Computed values

Crystal & Symmetry & Case & Theory & Remark & Result & observed \\
\hline
InSb & - & - & r2SCAN+rVV10 & - & magnetization M 0.00 μB per atom & - \\
Sc16CsTe20 & C2/m & - & r2SCAN+rVV10 & - & volume per atom 28.4 A^3/atom & - \\
Ni2SrB2C(213) surface & I4/mmm & no spin & r2SCAN meta-GGA & - & work function 3.19 eV & - \\
NbO2Br & Pnma & - & r2SCAN+D4 & - & magnetization M 0.00 μB per atom & - \\
AlInF4(001) surface & I4/mcm & - & r2SCAN meta-GGA & may be polar & surface energy σ 1.84 J/m^2 & - \\
AlPtPa(111) surface & F-43m & - & r2SCAN meta-GGA & - & surface energy σ 1.54 J/m^2 & - \\
Li2GdSiN3 & C2/m & - & HSE06 hybrid DFT & - & calculated minimum direct band gap 3.34 eV; calculated electronic band gap E_g with SOC included 3.13 eV & - \\
TbMo2SbO9 & C2/c & - & HSE06 hybrid DFT & 4f levels left out & calculated minimum direct band gap 4.27 eV & - \\
VCuK2Se4 & Fddd & - & DD-r2SCANH with spin-orbit coupling & - & calculated bandgap 1.70 eV & - \\
Mg2GeSiN4 & Pc & - & r2SCAN meta-GGA & - & ρ_calc 3.82 g/cc; decomposition energy ΔE_d (compound minus competing phases) 3 meV atom⁻¹; cohesive energy 4.93 eV atom⁻¹ & - \\
Al2CdTiAs4(213) surface & I-4 & - & r2SCAN meta-GGA & - & surface energy σ 0.87 J/m^2 & - \\
Mg2CsSbTe & P-3m1 & - & HSE06+D3 & - & volume per atom 34.0 A^3/atom & - \\
Ni3CoO6 & R3 & - & r2SCAN meta-GGA & - & maximum local magnetic moment 1.29 μ_B; μ_0M 0.40 T; absolute DOS spin polarization at E_F 100 %; E(lowest non-FM order) − E(FM) 25 meV per magnetic atom & - \\
TaIn3S4 & I-43m & - & r2SCAN meta-GGA & - & volume per atom 27.9 A^3/atom & - \\
GaTa3N & Cmcm & - & r2SCAN meta-GGA & - & magnetization M 0.00 μB per atom & - \\
BiInS3 & P21/m & (101) surface & r2SCAN+rVV10 & - & surface energy σ 0.39 J/m^2 & - \\
Y3Ni2RhSb3 & P3m1 & - & r2SCAN meta-GGA & - & modulus of rigidity 52 GPa; Young's modulus (Y) 134 GPa & - \\
MgSi2B12 & C2/m & - & HSE06 hybrid DFT & - & calculated bandgap 2.58 eV & - \\
Rh4Mg8Sr3(100) surface & Fm-3m & - & r2SCAN meta-GGA & - & surface energy σ 0.79 J/m^2 & - \\
Ta4Cu3O12 & C2/m & - & r2SCAN meta-GGA & - & ρ_calc 6.68 g/cc; decomposition energy ΔE_d (compound minus competing phases) 85 meV atom⁻¹; cohesive energy 6.44 eV atom⁻¹ & - \\
WTiCS2 & P3m1 & - & r2SCAN+rVV10 & - & modulus of rigidity 59 GPa; Young's modulus (Y) 142 GPa & - \\
Na6MgS4O16(001) surface & C2 & - & band alignment in G0W0 (on r2SCAN's bands) & from the mean of two faces 0.8 eV apart; the crystal distorts in a learned potential & G0W0 ionization potential of the most stable surface 10.24 eV; electron affinity from one-shot GW 0.78 eV & - \\
Ir3Ni2La(11-22) surface & P6/mmm & no spin & r2SCAN meta-GGA & - & work function 4.18 eV & - \\
InCuS2 & P1 & - & PBE0 & - & calculated minimum direct band gap 1.64 eV; ρ_calc 4.67 g/cc; decomposition energy ΔE_d (compound minus competing phases) 24 meV atom⁻¹ & InCuS2 (chalcopyrite, I-42d): band gap = 1.53 eV, density = 4.75 g/cm³ \\